Q: What does SevenNet-l3i5 (machine-learned potential) give for monoclinic Mn3FeCo4P4 (Pm)?
A: The G_Hill is 64.13 GPa, the Hill-averaged Young's modulus is 167.3 GPa, the maximum phonon frequency at Γ (simulation cell) is 426.2 1/cm, the enthalpy of mixing ΔH_mix from the Pnma end members MnCoP and FeCoP is 5.905 meV atom⁻¹, the Poisson's ratio from the Hill-averaged bulk and shear moduli is 0.304 and the longitudinal wave speed cL in a polycrystal is 5.638 km s⁻¹.

Q: What does DFT-PBE give for the (10-10) facet of ε-tantalum(III) nitride (P-62m) (7.5 Å thin film)?
A: The density of electronic states g(E) within roughly 0.2 eV on either side of the Fermi level is 0.380 states/eV per atom.

Task: estimate the DFT-PBE result for V_In⁰ in trigonal ordered CuIn0.5Ga0.5O2 (P-3m1) (32-atom supercell).
Answer: mean outward NN displacement Δr around the defect 0.129 Å and maximum change in position of a host atom 0.221 Å

Task: estimate the PW91 result for the (100) facet of tetragonal YNi2Si2 (I4/mmm) (4.0 Å thin film).
Answer: density of electronic states g(E) within roughly 0.2 eV on either side of the Fermi level 0.795 states/eV per atom

Task: estimate the DFT (LDA) result for Cu_i⁰ in orthorhombic tin difluoride (P212121) (24-atom host supercell, Sn-rich regime).
Answer: energy of formation 2.48 eV

Q: What does DFT-PBEsol give for monoclinic GaAlO3 (C2/m)?
A: The unit-cell parameter a is 12.12 Å, the unit-cell parameter b is 3.000 Å, the c lattice constant is 5.718 Å, the ρ_calc is 4.756 g/cm^3, the average nearest-neighbor distance ⟨dNN⟩ is 1.809 Å and the ∠(a, c) of the conventional cell is 103.5 degrees.

Q: What does DFT-PBE give for the (11-20) facet of hexagonal SrPtAs (P63/mmc) (6.5 Å thin film) (remark: doubtful)?
A: The density of electronic states g(E) within roughly 0.4 eV on either side of the Fermi level is 0.906 states/eV per atom.

Q: What does DFT-PBEsol give for Bi8O8TeSe3 (C2/m)?
A: The average volume per atom is 18.6 Å3/atom.

Q: What does DFT (r2SCAN) give for the (110) facet of orthorhombic ZrSSe (Imma) (10.7 Å thin film)?
A: The ionisation energy is 6.02 eV.

Task: estimate the DFT (LDA) result for Mo_Nb in tetragonal niobium monoarsenide (I41md) (with 5.56% molybdenum).
Answer: computed energy gap between occupied and unoccupied states 0.000 eV

Q: What does DFT (LDA) give for a sheet of Bi4Sb2Te9?
A: The EA is 4.73 eV.

Q: What does HSE06@PBE give for a sheet of W4S7Te (Cm) (1 layer) (remark: doubtful)?
A: The EA is 3.62 eV.